DFT-LDA gives monoclinic ordered Ta0.5Nb0.5P (C2, #5) a volume of 15 Å³ per atom.
rev-vdW-DF2 predicts that a 2D form of monoclinic Sn3V2O8 (C2, #5) (2 ML) has an ionization potential of 5.8 eV.
GGA-PBEsol predicts that layered LiTiO2 (R-3m, #166) has a density of states within about 0.4 eV of the Fermi level of 0.401 states/eV per atom.
GGA-PBEsol predicts that tetragonal ordered Hf0.5Zr0.5N (P4/nmm, #129) has a lattice constant a of 3.197 Å and a lattice constant c of 9.054 Å.
WC predicts that the (111) surface plane of cubic Ag2O (5.4 Å slab) has an ionization potential of 5.4 eV.
DFT-LDA gives the (100) surface plane of tetragonal TiBrCl (P4/nmm, #129) (4.4 Å slab) a mean distance to the nearest neighbour of 2.501 Å, a distance between the film's outermost nuclei of 2.755 Å and a shortest distance between two atoms of 2.458 Å.
GGA-PBEsol gives the (110) surface plane of tetragonal CoNiCdGe (P4mm, #99) (4.0 Å slab) a surface energy of 1.4 J/m².
Measurements on As2Te3 (C2/m) find a band gap of 1.0 eV (298 K). HSE predicts that As2Te3 (C2/m) has a computed band gap of 0.5 eV.